At the SevenNet-l3i5 (machine-learned potential) level, AgBiOSe (P4/nmm) shows a lowest optical phonon at the zone centre (negative if imaginary) of 18.02 cm⁻¹.
According to MACE-MPA-0 (machine-learned potential), TaNi5Al4 (P4/mmm) has a lowest optical phonon at the zone centre (negative if imaginary) of 63.75 cm⁻¹.